DFT results

At the DFT (r2SCAN) level, Mg2Sn2AsP3 (C2) shows a mass per unit volume of 3.68 g/cc, an energy above the convex hull of competing phases of 2 meV atom⁻¹ and a cohesive energy of 3.28 eV/atom. At the a search for surface states (r2SCAN+rVV10) level, Mg₂HgZnSe₄ (No. 121) (remark: may differ on a face or cut of like energy) shows a theoretical energy depth to which empty surface states extend into the bandgap of 0.00 eV, a theoretical band gap narrowing due to occupied surface states of 0.06 eV and a theoretical combined extension of occupied and unoccupied surface states into the gap of 0.06 eV. According to DFT (r2SCAN), the Cs₂HgIBr₃ (001) surface (No. 11) has a surface energy of 0.1 J m-2. According to r2SCAN+U with 0 eV on Fe, the mullite-type Bi₂Fe₄O₉ (100) surface (on: cation, u: Fe 0) has a NH₃ adsorption energy (ΔE_ads) at a cationic metal or metalloid center of -0.72 eV. According to the study of doping limits (r2SCAN+rVV10, against HSE06's band edges), Ba₂Cu₂HfS₅ (No. 12) has an E_C − E_F at the n-type doping limit of -0.178 eV and an E_pin(p-type) − E_VBM of -0.53 eV. At the DFT (r2SCAN) level, K₃MnO₄ (No. 121) shows a formation energy from the elements of -1.8 eV/atom. At the RPBE level, the YTi₄N₅ (010) surface (No. 71) shows an oxygen adsorption energy calculated with the RPBE functional of -0.90 eV. At the DFT (r2SCAN) level, Ca3NdMn4O12 (Pm) shows a formation energy from the elements of -2.7 eV/atom.